First-principles data

Cs4La4Bi4SeS [Cmmm, no. 65]; HSE06 (remark: doubtful: it includes the strain energy of another functional's geometry); energy relative to the composition-weighted average of Cs2La2Bi2S and Cs2La2Bi2Se in their I4/mmm forms: -0.457 meV atom⁻¹